Computed values

HSE06 predicts that a (101)-oriented surface of La₁₀S₁₉ (space group P4₂/n) (top layer S (out of LaS), then a half-occupied layer of S, La (out of LaS) and LaS, from the bulk band edges) has an electron affinity of 3.88 eV.
r2SCAN predicts that a (101̄2)-oriented surface of CaCuSb (space group P6₃/mmc) (top layer CuSb, then 2 Ca) has a tensile surface stress averaged over directions of 0.9 N/m.
r2SCAN gives the (001) surface of stannite Cu2ZnGeSe4 (space group I-42m) (ending in half a plane of Cu over 2 Se) an outer atoms move out from slab middle (Cu) of -1.11 Å.
r2SCAN gives a (110)-oriented surface of spinel ZnCr₂S₄ (space group Fd3̄m) (top layer a half-occupied layer of S, then a half-occupied layer of Cr, a half-occupied layer of S and ZnCrS₂) a moment within spheres of topmost atoms (Cr) of 2.68 μB.
HSE06 gives substitutional H on the O site in rutile TiO₂ (space group P4₂/mnm) (remark: further charges may be stable) a transition level above valence band (+1/0) of 3.06 eV and a transition level below conduction band (+1/0) of 0.34 eV. Measurements on TiO2 (phase not stated) find a defect level below the conduction band of 20 meV (for H, shallow donor).
r²SCAN+rVV10 with HSE06 band edges predicts that a vacant Si site in Ge₂SiS₄ (space group P2₁/c) (Δμ at the growth limit of lowest defect ΔH_f) (remark: further charges may be stable) has a formation energy with Fermi level at valence band top (charge +2) of 0.89 eV, a formation energy with Fermi level at valence band top (charge +1) of 1.63 eV, a formation energy with Fermi level at valence band top (charge 0) of 2.36 eV, a formation energy with Fermi level at valence band top (charge -1) of 3.51 eV, a formation energy with Fermi level at valence band top (charge -2) of 4.56 eV and a formation energy with Fermi level at valence band top (charge -4) of 8.03 eV.
HSE06 gives a F–Mg defect pair (F_O–Mg_Zn) in InGaZnO₄ (space group P2/m) (chemically ordered alloy) (remark: shallow levels aren't counted) an only stable charge of 1 e.
HSE06 predicts that a (100)-oriented surface of MgHg₃Se₄ (space group P4̄3m) (top layer a half-occupied layer of Hg, then 2 Se, from the bulk band edges) has an ionization potential of 5.90 eV.
r2SCAN gives a (001)-oriented surface of KVO₂(SO₄)·3H₂O (space group P2₁) (top layer OH, then O) a surface energy of 0.23 J/m².
r2SCAN predicts that Gd₄Hf₃O₁₂ (space group P1̄) has a net magnetic moment of 0.00 μB per atom.
r²SCAN+rVV10 predicts that a (011)-oriented surface of Rb₂S₅ (space group P2₁2₁2₁) (top layer Rb (out of Rb₂S₂), then a half-occupied layer of S, RbS₂ (out of Rb₂S₂) and S) has an outer atoms move out from slab middle (Rb) of -0.23 Å.
r²SCAN on a learned potential's paths predicts that Ge migration by the vacancy mechanism in VGe2 (space group P6222) (path: the easiest that leads in all three directions) has a migration barrier in all three directions of 0.41 eV.
r²SCAN+rVV10 predicts that a (110)-oriented surface of CdSnP₂ chalcopyrite (top layer CdSnP₂, then CdSnP₂) has a theoretical gap at face of 0.81 eV.
r²SCAN+rVV10 gives a (0001)-oriented surface of MnTi₂S₆ (space group P3̄m1) (top layer S, then Ti, S, S and Mn) a surface energy of 0.19 J/m².
r2SCAN gives ZrTi2N4 (space group Cmcm) a theoretical band gap of 0.00 eV.
r2SCAN gives a neutral N vacancy in Zr3Al3N (space group Fd-3m) (N-rich) a formation energy of 3.94 eV.